Computed values

Q: What does scattering in proportion to the density of states in r2SCAN with spin-orbit coupling give for InSb3Te6 (space group R-3m) (temperature: 300, doping: 20)?
A: The Seebeck coefficient with 10²⁰ electrons per cm³ at 300 K, with scattering in proportion to the density of states is 2 μV/K and the Seebeck coefficient with 10²⁰ holes per cm³ at 300 K, with scattering in proportion to the density of states is 16 μV/K.